First-principles data

We ran r²SCAN on orthorhombic MgPtGe2 [#63] and found that its mean atoms-in-molecules (AIM) charge on Mg is 1.62 e, its mean atoms-in-molecules (AIM) charge on Pt is -1.59 e and its mean atoms-in-molecules (AIM) charge on Ge is -0.01 e.
When monoclinic RbSrTaS4 [#11] is calculated with r2SCAN+rVV10, the mean atoms-in-molecules (AIM) charge on Rb is 0.84 e, the mean atoms-in-molecules (AIM) charge on Sr is 1.56 e, the mean atoms-in-molecules (AIM) charge on Ta is 2.04 e and the mean atoms-in-molecules (AIM) charge on S is -1.11 e.
When orthorhombic NaPa2UO8 [#22] is calculated with r²SCAN, the mean atoms-in-molecules (AIM) charge on Na is 0.89 e, the mean atoms-in-molecules (AIM) charge on Pa is 2.98 e, the mean atoms-in-molecules (AIM) charge on U is 2.84 e and the mean atoms-in-molecules (AIM) charge on O is -1.21 e.
When monoclinic InSbF4 [#14] is calculated with r2SCAN+rVV10, the mean atoms-in-molecules (AIM) charge on In is 0.93 e, the mean atoms-in-molecules (AIM) charge on Sb is 2.22 e and the mean atoms-in-molecules (AIM) charge on F is -0.79 e.
We ran r2SCAN+rVV10 on monoclinic KSbCl4 [#15] and found that its mean atoms-in-molecules (AIM) charge on K is 0.87 e, its mean atoms-in-molecules (AIM) charge on Sb is 1.64 e and its mean atoms-in-molecules (AIM) charge on Cl is -0.63 e.
We ran r²SCAN on orthorhombic AgAu3Si [#38] and found that its mean atoms-in-molecules (AIM) charge on Ag is 0.23 e, its mean atoms-in-molecules (AIM) charge on Au is -0.45 e and its mean atoms-in-molecules (AIM) charge on Si is 1.11 e.
When CeCu2Al3 [P6/mmm] is calculated with r²SCAN, the mean atoms-in-molecules (AIM) charge on Ce is 1.38 e, the mean atoms-in-molecules (AIM) charge on Cu is -1.55 e and the mean atoms-in-molecules (AIM) charge on Al is 0.57 e.
When monoclinic TlMoOI4 [#5] is calculated with r2SCAN+U+rVV10, the mean atoms-in-molecules (AIM) charge on Tl is 0.60 e, the mean atoms-in-molecules (AIM) charge on Mo is 1.83 e, the mean atoms-in-molecules (AIM) charge on O is -0.95 e and the mean atoms-in-molecules (AIM) charge on I is -0.37 e.
When orthorhombic Sc2SiSb [#63] is calculated with r²SCAN, the mean atoms-in-molecules (AIM) charge on Sc is 1.51 e, the mean atoms-in-molecules (AIM) charge on Si is -1.43 e and the mean atoms-in-molecules (AIM) charge on Sb is -1.59 e.
When monoclinic NiCu2 [#8] is calculated with r²SCAN, the mean atoms-in-molecules (AIM) charge on Ni is -0.06 e and the mean atoms-in-molecules (AIM) charge on Cu is 0.03 e.
We ran r²SCAN on orthorhombic Zr6RuCu5 [#65] and found that its mean atoms-in-molecules (AIM) charge on Zr is 1.33 e, its mean atoms-in-molecules (AIM) charge on Ru is -1.95 e and its mean atoms-in-molecules (AIM) charge on Cu is -1.20 e.
When monoclinic LiHo3Ge2O8F2 [#15] is calculated with r²SCAN, the mean atoms-in-molecules (AIM) charge on Li is 0.91 e, the mean atoms-in-molecules (AIM) charge on Ho is 2.28 e, the mean atoms-in-molecules (AIM) charge on Ge is 2.42 e, the mean atoms-in-molecules (AIM) charge on O is -1.37 e and the mean atoms-in-molecules (AIM) charge on F is -0.82 e.